1. phosphorus substituted for scandium at the symmetrical Σ11 (113)[1$\bar{1}$0] tilt boundary in Al$_{3}$Sc with the L1_2 structure, substitutional at a Sc site 1.3 Å from the GB plane, one solute per 1.11 nm²: DFT-r2SCAN (remark: not checked against measurements; the solute relaxes over 1 Å off that site) ΔE$_{seg}$ from a substitutional site in bulk Al$_{3}$Sc (negative = attractive) -1.54 eV